First-principles data

r²SCAN+rVV10 run on MgBr₂(0001) [P-3m1] covered by NiTe₂(0001) [P-3m1] (remark: this method failed a lab check: work of separation) finished: work of separation = 0.252 J/m^2
r²SCAN+rVV10 with HSE06 band edges run on MgS(100) [Fm-3m] grown on ZrO₂(100) [Pca2₁] finished: VBM of MgS relative to ZrO₂ = 1.82 eV, CBM of MgS relative to ZrO₂ = 0.156 eV
r²SCAN+rVV10 run on Y2InGe2 [P4/mbm], partner: Al(111) finished: r2SCAN+rVV10 work of adhesion W_ad with Al(111) = 1.57 J/m^2, r2SCAN+rVV10 wetting ratio with Al(111) = 0.72
r²SCAN+rVV10 run on BN(0001) [P6₃/mmc] covered by CdCl₂(0001) [R-3m] finished: work of separation = 0.257 J/m^2, shortest interatomic distance across the interface = 3.38 angstrom, interface dipole potential step ΔV = 0.129 eV
r²SCAN+rVV10 run on CaMg₂N₂(10-11) [P-3m1] covered by CaO(100) [Fm-3m] finished: work of separation = 1.46 J/m^2, shortest interatomic distance across the interface = 2.00 angstrom, interface dipole potential step ΔV = -0.349 eV
r²SCAN+rVV10 run on Co₂MnSi(110) [Fm-3m] covered by Ba₃SnO(110) [Pm-3m] finished: work of separation = 1.09 J/m^2, shortest interatomic distance across the interface = 3.01 angstrom, contact potential difference Φ(Ba₃SnO) − Φ(Co₂MnSi) = -3.04 eV
r²SCAN+rVV10 run on GaS(0001) [P6₃/mmc] covered by SiTe₂(0001) [P-3m1] (remark: this method failed a lab check: work of separation) finished: work of separation = 0.236 J/m^2
r²SCAN+rVV10 with HSE06 band edges run on AlN(10-10) [P6₃mc] grown on MgO(100) [Fm-3m], lattice match 2 finished: VBM of AlN relative to MgO = 1.26 eV, CBM of AlN relative to MgO = 0.211 eV [measured: the interface of AlN with MgO: valence band offset = 0.2 eV (AlN's edge is the higher, film, XPS), conduction band offset = 1.5 eV (MgO's edge is the higher, film, XPS)]
HSE06 + SOC run on junction between CdTe and Zn₀.₁₂₅Cd₀.₁₂₅Mg₀.₇₅S₀.₁₂₅Te₀.₈₇₅, (001) orientation, at the in-plane lattice constant of CdTe finished: CBM of Zn₀.₁₂₅Cd₀.₁₂₅Mg₀.₇₅S₀.₁₂₅Te₀.₈₇₅ relative to CdTe = 0.594 eV, VBM of CdTe relative to Zn₀.₁₂₅Cd₀.₁₂₅Mg₀.₇₅S₀.₁₂₅Te₀.₈₇₅ = 0.398 eV, theoretical band gap E_g of CdTe = 1.27 eV, theoretical band gap E_g of Zn₀.₁₂₅Cd₀.₁₂₅Mg₀.₇₅S₀.₁₂₅Te₀.₈₇₅ = 2.26 eV
r²SCAN with HSE06 band edges run on interface between Ti₅Ge₃ and InAs(110) (remark: this method failed a lab check: a barrier's change between two contacts on one III–V crystal; this method failed a lab check: a barrier's change between two nitrides or other such compounds on Si or Ge) finished: electron injection barrier = -0.248 eV, hole injection barrier = 0.498 eV
DFT-r2SCAN run on Y-Ni-Al compound YNiAl [No. 189], (11-20) face, spin-restricted finished: surface energy γ = 1.49 J/m^2
r²SCAN+rVV10 with HSE06 band edges run on TiN(100) [Fm-3m] on top of 4H SiC(10-10) (remark: this method failed a lab check: a barrier's change between two metals on one substrate) finished: electron injection barrier = 1.69 eV, hole injection barrier = 1.45 eV